| Crystal | Case | Functional | Remark | ΔE_ads before reaction (negative if bound) [eV] | Overall reaction energy, from the separated reactants to the product [eV] | Reaction energy relative to the separated reactants, product at the best site found [eV] |
|---|---|---|---|---|---|---|
| clean Ge(100)-p(2×2) with buckled dimers | reaction MgCp2 → Mg(C5H5)* + C5H5* (dissociative adsorption), slab model with a 1.28 nm² lateral cell | HSE06-D3(BJ)//r2SCAN+rVV10 | not checked against measurements | -1.07 | -1.25 | -1.53 |